DFT results

Within DFT (r2SCAN), Th2OsSi3 (Fmmm) is found to have a volume of 20.7 Å³/atom.
Within DFT (r2SCAN), Sc6RhGa5 (Cmmm) is found to have a volume of 18.3 Å³/atom.
Lu5Pd2In4 (Pbam) was studied in DFT (r2SCAN), where its volume equals 22.9 Å³/atom.
Within DFT (r2SCAN), Nb2Fe3Ge (R-3m) is found to have a volume of 13.9 Å³/atom.
Within DFT (r2SCAN), Th3P4-type U3As4 (I-43d) is found to have a volume of 22.8 Å³/atom.
MgAl2Si2 (P-3m1) was studied in DFT (r2SCAN), where its volume equals 19.1 Å³/atom.
Within DFT (r2SCAN), Ca2ZrIr3 (P63/mmc) is found to have a volume of 19.4 Å³/atom.
CsKPdS2 (Imm2) was studied in r²SCAN+rVV10, where its volume equals 26.5 Å³/atom.
Within DFT (r2SCAN), BaNiPtGe2 (I-4m2) is found to have a volume of 21.5 Å³/atom.
half-Heusler LiAlSn (F-43m) was studied in DFT (r2SCAN), where its volume equals 22.0 Å³/atom.
Within DFT (r2SCAN), Fe2MnAl (P4mm) is found to have a volume of 12.8 Å³/atom.
Ba8ZnIn2 (C2/m) was studied in DFT (r2SCAN), where its volume equals 46.1 Å³/atom.
Within DFT (r2SCAN), Ag2Ga2Sn (P4/mbm) is found to have a volume of 19.6 Å³/atom.
Within r²SCAN+rVV10, Ag3In2GaSe6 (C2) is found to have a volume of 26.5 Å³/atom.
Pu3SeI7 (P3m1) was studied in r²SCAN+rVV10, where its volume equals 42.0 Å³/atom.
Within r²SCAN+U, KSr2PuO6 (P21/c) is found to have a volume of 16.3 Å³/atom.